Computed values

Within r2SCAN+U+rVV10, MnFe2Cl8 in C2/m (remark: with a line 85% as strong at 220 cm⁻¹) is found to have a frequency ω of the phonon with the highest infrared intensity of 365 cm-1.
Ag2In2TeSe3 in C2 was studied in r2SCAN+rVV10 (remark: with a line 92% as strong at 208 cm⁻¹), where its frequency ω of the phonon with the highest infrared intensity equals 192 cm-1.